Simulation summary

Q: What does HSE06-D3(BJ)//r²SCAN+rVV10 give for the etch step (*Si)2(*SiBr)SiBr + MeOH(g) → (*Si)2(*SiBr)Si(OCH3) + HBr(g) (MeOH replacing Br) on Si(100)-(2×1):Br with one Br per dimer atom (1.18 nm² cell) (remark: its k-points omit Γ, so the gap may be too wide)?
A: The computed thin-slab bandgap (before the etch step, surface states included) is 1.93 eV, the highest occupied level of the slab relative to the vacuum level before reaction is -6.26 eV, the energy of the lowest unoccupied state of the initial slab, referenced to vacuum is -4.33 eV, the computed thin-slab band gap including surface states after the reaction step and removal of any gaseous product is 1.93 eV, the highest occupied energy level of the slab relative to vacuum after the reaction step and removal of any gaseous product is -6.04 eV and the E_LUMO − E_vac of the slab (after the step, any gaseous product desorbed) is -4.11 eV.

Task: estimate the HSE06-D3(BJ)//r²SCAN+rVV10 result for the etch step (*Ge)2(*GeH)GeCl + HF(g) → (*Ge)2GeClF + *GeH2 (HF breaking the Ge-Ge dimer bond) on Ge(100)-(2×1):H with one H per dimer atom (1.28 nm² cell) (remark: its k-points omit Γ, so the gap may be too wide).
Answer: computed thin-slab bandgap (before the etch step, surface states included) 1.75 eV, highest occupied level of the slab relative to the vacuum level before reaction -5.42 eV, energy of the lowest unoccupied state of the initial slab, referenced to vacuum -3.67 eV, computed HOMO–LUMO gap of the thin slab at the transition state, including surface states 1.55 eV and computed energy gap Eg of the thin slab with its surface states after reaction, before product desorption 1.84 eV

Task: estimate the HSE06-D3(BJ)//r²SCAN+rVV10 result for the etch step (*NH)2(*O)SiF + HF(g) + H2O(g) → (*NH)2SiF2 + *OH + H2O(g) (HF breaking the Si-O back bond, with H2O as the proton's relay; NH in place of two of the site's O neighbours) on α-cristobalite SiO2 cut along the (101) plane and hydroxylated to 4.9 Q³ Si–OH groups per nm² (1.63 nm² cell).
Answer: computed thin-slab bandgap (before the etch step, surface states included) 6.76 eV, highest occupied level of the slab relative to the vacuum level before reaction -8.11 eV, energy of the lowest unoccupied state of the initial slab, referenced to vacuum -1.35 eV, computed thin-slab band gap including surface states after the reaction step and removal of any gaseous product 6.79 eV, highest occupied energy level of the slab relative to vacuum after the reaction step and removal of any gaseous product -8.17 eV and E_LUMO − E_vac of the slab (after the step, any gaseous product desorbed) -1.38 eV

Task: estimate the HSE06-D3(BJ)//r²SCAN+rVV10 result for the reaction O-H* + Si(NCO)4 → O-Si(NCO)3* + HNCO (first ligand exchange) on α-Al2O3(0001) hydroxylated to 15.3 bridging OH/nm² (1.37 nm² cell).
Answer: computed electronic gap of the thin slab model with its surface states prior to the reaction step 5.60 eV, highest occupied level of the slab relative to the vacuum level before the reaction -6.36 eV, E_LUMO of the slab vs. vacuum (before the step) -0.76 eV, computed thin-slab band gap including surface states after the reaction and removal of any gaseous product 5.74 eV, highest occupied level of the slab relative to the vacuum level after the reaction and removal of any gaseous product -7.11 eV and E_LUMO of the reacted slab vs. vacuum (any gas-phase product removed) -1.37 eV